First-principles data

A surface Ir atom (bonded to 9 Ir, and to N of the adsorbate; 0.1 Å above the adsorbate-free surface's top heavy atom) beside intact adsorbed HNEtMe on bare Ir(111) (coverage 0.98 per nm²) was studied in r2SCAN+rVV10, where its shortest Ir-Ir bond distance equals 2.73 angstrom, its d$_{max}$(Ir–Ir) equals 2.75 angstrom and its Ir(surface)-N(adsorbate) bond distance equals 2.19 angstrom.